First-principles data

According to hybrid DFT (HSE06), Ni8Sb(101) surface (space group I4/mmm) (slab thickness = 12.9 Å) (remark: doubtful) has a work function of 4.22 eV. At the BLYP level, W3MoCr2(110) surface (space group P4/mmm) (slab thickness = 4.3 Å) shows a work function of 3.90 eV.